{"compound": "a bilayer of PtSSe (Se-Pt-S from the bottom) on H-MoTe2 with its upper layer shifted 5/6 of the cell's long diagonal from AbA AcB stacking", "system": "sites lettered from the bottom, anions in capitals, strained to a common lattice, AbA BaC is at 1/3", "method": "r2SCAN+rVV10", "remark": "not checked against measurements", "E − E(AbA BaC) [meV per unit cell]": 58.22, "spacing of the atomic planes bounding the van der Waals gap [Å]": 3.776, "electrostatic potential difference (vacuum above minus vacuum below) [mV]": -811.0}